DFT results

Task: estimate the B3LYP-D4/C-PCM with no outer waters result for [LaF₃(OH)(H₂O)₃]- in aqueous media (distorted capped trigonal prismatic, singlet).
Answer: O-H bond length of the most positive H 0.969 Å, zero-point energy 225.4 kJ/mol and coordination number of La 7

Task: estimate the B3LYP-D4/C-PCM with no outer waters result for the [Fe(SO₃)(H₂O)₅]⁺ cation in water (octahedral, sextet, ligand bound by 1 O; ligand, in any protonation state: sulfite).
Answer: O-H bond length of the most positive H 0.973 Å, zero-point energy 355.9 kJ/mol and coordination number of Fe 6

Task: estimate the B3LYP-D4/C-PCM with no outer waters result for [SbCl₃(OH)₂]2− in water (spin singlet, distorted square-pyramidal coordination).
Answer: O-H bond length of the most positive H 0.972 Å, zero-point energy 72.8 kJ/mol and coordination number of Sb 5

Q: What does B3LYP-D4/C-PCM with no outer waters give for [Ir(NH₃)₃(H₂O)₃]⁴⁺(aq) (doublet state, octahedral geometry)?
A: The O-H bond length of the most positive H is 0.979 Å, the zero-point energy is 525.3 kJ/mol and the coordination number of Ir is 6.

Task: estimate the B3LYP-D4/C-PCM with no outer waters result for aqueous [NbO(OH)4(H2O)]⁻ (distorted octahedral, singlet).
Answer: O-H bond length of the most positive H 0.970 Å, zero-point energy 200.4 kJ/mol and coordination number of Nb 6

Task: estimate the B3LYP-D4/C-PCM with no outer waters result for aqueous [NbO(C2H4NO2)(OH)3]⁻ (distorted octahedral, singlet, ligand bound by 1 amine N and 1 carboxyl O; ligand, in any protonation state: glycinate).
Answer: O-H bond length of the most positive H 0.970 Å, zero-point energy 290.4 kJ/mol and coordination number of Nb 6

Q: What does B3LYP-D4/C-PCM with no outer waters give for [HfF₃(OH)₂(H₂O)]- in aqueous media (S = 0 state in an octahedral environment)?
A: The O-H bond length of the most positive H is 0.971 Å, the zero-point energy is 137.5 kJ/mol and the coordination number of Hf is 6.

Task: estimate the B3LYP-D4/C-PCM with no outer waters result for [Al(C₃H₇NO₂)(OH)(H₂O)₄]²⁺ in aqueous solution (octahedral, singlet, ligand bound by 1 carboxyl O, protonated at amine N; ligand, in any protonation state: L-alaninate).
Answer: O-H bond length of the most positive H 0.972 Å, zero-point energy 593.6 kJ/mol and coordination number of Al 6

Q: What does B3LYP-D4/C-PCM with no outer waters give for [In(C₂H₄NO₂)(H₂O)₄]²⁺ in aqueous solution (octahedral, singlet, ligand bound by 1 O on N and 1 carbonyl O, protonated at amide N; ligand, in any protonation state: acetohydroxamate)?
A: The O-H bond length of the most positive H is 0.974 Å, the zero-point energy is 438.0 kJ/mol and the coordination number of In is 6.

Task: estimate the B3LYP-D4/C-PCM with no outer waters result for [Au(NH₃)(OH)] in water (linear geom., spin mult. 1).
Answer: O-H bond length of the most positive H 0.969 Å, zero-point energy 133.8 kJ/mol and coordination number of Au 2

Q: What does B3LYP-D4/C-PCM with no outer waters give for [Zn(C₃H₄N₂)₂(H₂O)₄]²⁺ in aqueous solution (octahedral, singlet, ligand bound by 2 ring N, protonated at ring N ×2; ligand, in any protonation state: pyrazole)?
A: The O-H bond length of the most positive H is 0.971 Å, the zero-point energy is 639.8 kJ/mol and the coordination number of Zn is 6.

Task: estimate the B3LYP-D4/C-PCM with no outer waters result for [Cu(SO₄)(H₂O)₃]- in aqueous media (roughly tetrahedral, singlet, ligand bound by 1 sulfuryl O; ligand, in any protonation state: sulfate).
Answer: O-H bond length of the most positive H 0.971 Å, zero-point energy 234.4 kJ/mol and coordination number of Cu 4

Task: estimate the B3LYP-D4/C-PCM with no outer waters result for [CrF₃(OH)₂(H₂O)]2− in water (octahedrally coordinated, quartet spin state).
Answer: O-H bond length of the most positive H 0.971 Å, zero-point energy 143.6 kJ/mol and coordination number of Cr 6

Task: estimate the B3LYP-D4/C-PCM with no outer waters result for aqueous [As(H2PO4)(OH)2] (trigonal pyramidal, singlet, ligand bound by 1 phosphoryl O, protonated at phosphoryl O ×2; ligand, in any protonation state: phosphate).
Answer: O-H bond length of the most positive H 0.974 Å, zero-point energy 175.7 kJ/mol and coordination number of As 3

Q: What does B3LYP-D4/C-PCM with no outer waters give for [Si(C₄H₃O₆)(OH)₃]2− in water (trigonal bipyramidal, singlet, ligand bound by 1 alcohol O and 1 carboxyl O, protonated at alcohol O; ligand, in any protonation state: L-tartrate)?
A: The O-H bond length of the most positive H is 0.968 Å, the zero-point energy is 326.8 kJ/mol and the coordination number of Si is 5.

Q: What does B3LYP-D4/C-PCM with no outer waters give for [Fe(C₂H₇NO)(H₂O)₄]²⁺ in aqueous solution (octahedral, quintet, ligand bound by 1 alcohol OH and 1 amine N, protonated at coordinated alcohol O; ligand, in any protonation state: ethanolamine)?
A: The O-H bond length of the most positive H is 0.971 Å, the zero-point energy is 519.1 kJ/mol and the coordination number of Fe is 6.

Task: estimate the B3LYP-D4/C-PCM with no outer waters result for [As(C₂O₄)(OH)] in water (trigonal pyramidal, singlet, ligand bound by 2 carboxyl O; ligand, in any protonation state: oxalate).
Answer: O-H bond length of the most positive H 0.975 Å, zero-point energy 105.2 kJ/mol and coordination number of As 3

Task: estimate the B3LYP-D4/C-PCM with no outer waters result for aqueous [MoO2(C3H2O4)(OH)(H2O)]⁻ (distorted octahedral, singlet, ligand bound by 2 carboxyl O; ligand, in any protonation state: malonate).
Answer: O-H bond length of the most positive H 0.971 Å, zero-point energy 257.5 kJ/mol and coordination number of Mo 6

Q: What does B3LYP-D4/C-PCM with no outer waters give for aqueous [La(HO2)3(H2O)3] (roughly tricapped trigonal prismatic, singlet, ligand bound by 3 O and 3 OH, protonated at coordinated O ×3; ligand, in any protonation state: peroxide)?
A: The O-H bond length of the most positive H is 0.970 Å, the zero-point energy is 306.9 kJ/mol and the coordination number of La is 9.

Task: estimate the B3LYP-D4/C-PCM with no outer waters result for aqueous [WO2(C2H4O2)(OH)2(H2O)] (distorted octahedral, singlet, ligand bound by 1 carboxyl O, protonated at carboxyl O; ligand, in any protonation state: acetate).
Answer: O-H bond length of the most positive H 0.972 Å, zero-point energy 312.7 kJ/mol and coordination number of W 6

Q: What does B3LYP-D4/C-PCM with no outer waters give for aqueous [MoOF(OH)3]⁻ (distorted square pyramidal, doublet)?
A: The O-H bond length of the most positive H is 0.971 Å, the zero-point energy is 116.8 kJ/mol and the coordination number of Mo is 5.

Task: estimate the B3LYP-D4/C-PCM with no outer waters result for [Cu(CO₃)(H₂O)₂]- in aqueous media (T-shaped, singlet, ligand bound by 1 O; ligand, in any protonation state: carbonate).
Answer: O-H bond length of the most positive H 0.972 Å, zero-point energy 167.6 kJ/mol and coordination number of Cu 3

Q: What does B3LYP-D4/C-PCM with no outer waters give for [Zr(NH₃)(OH)₄(H₂O)] in water (six-coordinate, distorted octahedral, singlet spin state)?
A: The O-H bond length of the most positive H is 0.970 Å, the zero-point energy is 286.6 kJ/mol and the coordination number of Zr is 6.

Task: estimate the B3LYP-D4/C-PCM with no outer waters result for [MoO₃(H₂SiO₄)]2− in water (tetrahedral, singlet, ligand bound by 1 O, protonated at O ×2; ligand, in any protonation state: silicate).
Answer: O-H bond length of the most positive H 0.968 Å, zero-point energy 115.5 kJ/mol and coordination number of Mo 4

Q: What does B3LYP-D4/C-PCM with no outer waters give for [Al(NCS)(H₂O)₅]²⁺ in aqueous solution (octahedral, singlet, ligand bound by 1 N; ligand, in any protonation state: thiocyanate)?
A: The O-H bond length of the most positive H is 0.972 Å, the zero-point energy is 361.8 kJ/mol and the coordination number of Al is 6.

Task: estimate the B3LYP-D4/C-PCM with no outer waters result for the [Mn(OH)₂(H₂O)₄]⁺ cation in water (spin quintet, in an octahedral ligand field).
Answer: O-H bond length of the most positive H 0.972 Å, zero-point energy 323.5 kJ/mol and coordination number of Mn 6

Task: estimate the B3LYP-D4/C-PCM with no outer waters result for [Cu(NO₃)(OH)(H₂O)₃] in water (square pyramidal, doublet, ligand bound by 1 O; ligand, in any protonation state: nitrate).
Answer: O-H bond length of the most positive H 0.972 Å, zero-point energy 266.7 kJ/mol and coordination number of Cu 5

Q: What does B3LYP-D4/C-PCM with no outer waters give for [Zr(C₃H₆NO₂)(OH)₃(H₂O)] in water (distorted octahedral, singlet, ligand bound by 1 amine N and 1 carboxyl O; ligand, in any protonation state: L-alaninate)?
A: The O-H bond length of the most positive H is 0.971 Å, the zero-point energy is 413.0 kJ/mol and the coordination number of Zr is 6.

Q: What does B3LYP-D4/C-PCM with no outer waters give for [NbOF₃(H₂O)₂] in water (six-coordinate, distorted octahedral, singlet spin state)?
A: The O-H bond length of the most positive H is 0.973 Å, the zero-point energy is 149.4 kJ/mol and the coordination number of Nb is 6.

Q: What does B3LYP-D4/C-PCM with no outer waters give for [Ni(C₂H₆O₇P₂)(H₂O)₄] in water (octahedral, triplet, ligand bound by 2 phosphoryl O, protonated at alcohol O and phosphoryl O ×2; ligand, in any protonation state: 1-hydroxyethane-1,1-diphosphonate)?
A: The O-H bond length of the most positive H is 0.973 Å, the zero-point energy is 545.1 kJ/mol and the coordination number of Ni is 6.

Task: estimate the B3LYP-D4/C-PCM with no outer waters result for the [Sr(NO₃)(H₂O)₈]⁺ cation in water (capped square antiprismatic, singlet, ligand bound by 1 O; ligand, in any protonation state: nitrate).
Answer: O-H bond length of the most positive H 0.970 Å, zero-point energy 536.2 kJ/mol and coordination number of Sr 9

Q: What does B3LYP-D4/C-PCM with no outer waters give for [Pb(C₂H₄O₇P₂)(H₂O)]2− in water (distorted pyramidal, with the ion at the apex, singlet, ligand bound by 3 phosphoryl O, protonated at alcohol O; ligand, in any protonation state: 1-hydroxyethane-1,1-diphosphonate)?
A: The O-H bond length of the most positive H is 0.970 Å, the zero-point energy is 285.4 kJ/mol and the coordination number of Pb is 4.